DFT results

DFT-r2SCAN run on ordered Sn₀.₅Si₀.₅O₂ (Cmmm), neutral interstitial H (Hᵢ), 24-atom simulation cell, with respect to the elemental phases finished: E_f = 2.4 eV
DFT-PBEsol run on CuPtZr₂Hf₂ (Pm) finished: near-Fermi-level density of states (DOS, window half-width ≈ 0.4 eV) = 0.689 states/eV per atom, mixing enthalpy with respect to Cmmm Hf₄PtCu and Cmmm Zr₄PtCu = 2.257 meV/atom
DFT-r2SCAN run on LaPdPt3Al3 (P2/m) finished: average distance between Pt and its 4 nearest neighbours = 2.589 angstrom, average distance between Pd and its 4 nearest neighbours = 2.538 angstrom
DFT-HSE06 run on triclinic copper(II) tungstate (P-1), Nb-on-W substitution (NbW), substitution level 1/4 (remark: not the ground state; doubtful: it includes the strain energy of another functional's geometry) finished: substitution energy = 0.2 eV
SevenNet-l3i5 (machine-learned potential) run on Cr₂₃C₆ (Fm-3m), Rh-on-Cr substitution (RhCr) (3-fold site), substitution level 1/23 finished: substitution energy = 0.8 eV
r²SCAN+D3(BJ) run on SnHfS₄ (C2/m), Cl-on-S substitution (ClS) (next to 2 Hf and 1 Sn), substitution level 1/24 finished: unit cell dimension a = 12.10 angstrom, unit-cell edge length b = 3.626 angstrom, lattice parameter c = 6.445 angstrom, mean dopant–neighbour distance over the 3 closest atoms = 2.763 angstrom, ΔV/V (per-atom volumes) = 0.746 %
PET-OMAD-S (machine-learned potential) run on HfZr6N7 (C2/m), neutral Zr vacancy (site 1 of 3), 28-atom cell, from the pure elements finished: E_f = 3.5 eV
DFT-r2SCAN run on Ga₃Ba₂Si (Fmmm), As-on-Si substitution (AsSi), substitution level 1/4 finished: unit cell dimension a = 8.683 angstrom, unit-cell edge length b = 10.27 angstrom, lattice parameter c = 15.00 angstrom, mean dopant–neighbour distance over the 3 closest atoms = 2.611 angstrom, ΔV/V (per-atom volumes) = 0.054 %
DFT-r2SCAN run on Sn2Pt2SSe7 (Cm), sheet, 1 layer (remark: doubtful) finished: E_vac − E_VBM = 5.9 eV
OFR2 run on β′-Cu₄Ti, (100) surface plane, 11.6 Å thick finished: near-Fermi-level density of states (DOS, window half-width ≈ 0.2 eV) = 0.543 states/eV per atom
r²SCAN+rVV10 run on Ir6Al2B (Fm-3m), (111) surface, 4.5 Å film finished: vacuum work function = 5.5 eV
DFT-r2SCAN run on Ga₈RhSc₂ (Cmmm), neutral Ga vacancy (VGa) (site 2 of 3), simulation box of 33 atoms finished: average outward displacement of the defect's nearest neighbors = -0.047 angstrom, maximum atomic displacement in the host lattice = 0.111 angstrom
DFT-r2SCAN run on ordered TiSbTe₀.₅Se₀.₅ (Imm2) finished: mass per unit volume = 6.762 g/cm^3, ⟨d_NN⟩ = 2.736 angstrom, average distance between Te and its 4 nearest neighbours = 2.876 angstrom, average distance between Se and its 4 nearest neighbours = 2.844 angstrom
HISS run on SnPdNiHf (F-43m) finished: near-Fermi-level density of states (DOS, window half-width ≈ 0.4 eV) = 0.270 states/eV per atom, mixing enthalpy with respect to Fm-3m HfPd₂Sn and Fm-3m HfNi₂Sn = 38.66 meV/atom
vdW-DF3-opt2 run on MgAu2F8 (C2/m), sheet, 2 layers finished: E_vac − E_VBM = 8.3 eV
DFT-r2SCAN run on Zn₂Ba (Imma), Sr-on-Ba substitution (SrBa), substitution level 1/8 finished: near-Fermi-level density of states (DOS, window half-width ≈ 0.4 eV) = 0.627 states/eV per atom
DFT-PBEsol run on ordered Cd₀.₁Hg₀.₁Zn₀.₈S₀.₂Te₀.₈ (Cm) finished: theoretical band gap = 0.0 eV
r²SCAN+SOC run on WVNb₂C₃ (R3m), (11-20) surface plane, 7.7 Å thick (remark: doubtful: it includes the strain energy of another functional's geometry) finished: specific surface energy = 3.0 J/m2
WC run on FeAl₁₉Ag₄Ti₈ (I4/mmm) finished: near-Fermi-level density of states (DOS, window half-width ≈ 0.4 eV) = 0.486 states/eV per atom, spin polarisation near the Fermi level = -9.38 %, highest spin moment of any atom = 2.113 Bohr magnetons
WC run on GaIn₂NaI₄ (P2/m), neutral I on the Na site (INa), simulation box of 32 atoms (remark: doubtful) finished: net magnetic moment of the simulation cell (spin only) = 0.484 Bohr magnetons, highest spin moment of any atom = 0.131 Bohr magnetons
r²SCAN+SOC run on BaPdGa6 (P4/mmm) finished: near-Fermi-level density of states (DOS, window half-width ≈ 0.4 eV) = 0.297 states/eV per atom
DFT-r2SCAN run on ordered SrCu₂Sn₀.₅Ge₁.₅ (P-4m2) finished: near-Fermi-level density of states (DOS, window half-width ≈ 0.4 eV) = 0.399 states/eV per atom
DFT-r2SCAN run on MoNb₂TaGe₈ (Pm), Ga-on-Ge substitution (GaGe) (site 1 of 8), substitution level 1/16 finished: near-Fermi-level density of states (DOS, window half-width ≈ 0.4 eV) = 0.488 states/eV per atom
DFT-r2SCAN run on CaCuSn (P4/nmm), (100) surface, 4.4 Å film finished: specific surface energy = 0.8 J/m2
DFT-r2SCAN run on ZnAg₂SiTe₄ (I-42m), Ga-on-Si substitution (GaSi), substitution level 1/5 finished: unit cell dimension a = 6.069 angstrom, lattice parameter c = 13.02 angstrom, mean dopant–neighbour distance over the 4 closest atoms = 2.636 angstrom, ΔV/V (per-atom volumes) = 0.107 %
DFT-HSE06 run on Ca₂Nb₂O₇ (calcium pyroniobate) (C2/m), In-on-Ca substitution (InCa), substitution level 1/6 finished: theoretical largest spacing between adjacent energy levels near the Fermi level = 4.907 eV, theoretical HOMO-LUMO gap = 0.000 eV; vs experiment: undoped Ca2Nb2O7 (phase not stated): band gap 4.3 eV (powder)
HSEsol run on SrCaCr2O8 (I-4m2), (100) surface, 3.7 Å film finished: theoretical band gap = 4.5 eV
DFT-PBEsol run on BaSi₄O₉ (P-6c2), Ti-on-Si substitution (TiSi) (4-fold site), substitution level 1/8 finished: theoretical largest spacing between adjacent energy levels near the Fermi level = 3.706 eV, theoretical HOMO-LUMO gap = 3.706 eV
r²SCAN+rVV10 run on ordered In₀.₅Ga₀.₅P (R3m), neutral P on the In site (PIn) (site 1 of 4), 48-atom simulation cell, with respect to the elemental phases (remark: doubtful: it includes the strain energy of another functional's geometry) finished: E_f = 2.5 eV
rev-vdW-DF2 run on SnZrHf (P31m), Ti-on-Hf substitution (TiHf), substitution level 1/9 finished: near-Fermi-level density of states (DOS, window half-width ≈ 0.4 eV) = 0.654 states/eV per atom
DFT (LDA) run on ordered SrZnGe₀.₅Sn₀.₅ (P-6m2), (11-20) surface plane, 8.9 Å thick (remark: doubtful: it includes the strain energy of another functional's geometry) finished: specific surface energy = 0.9 J/m2
DFT-HSE06 run on Al₄PtCa (Cmcm), (110) surface plane, 4.0 Å thick finished: theoretical band gap = 0.0 eV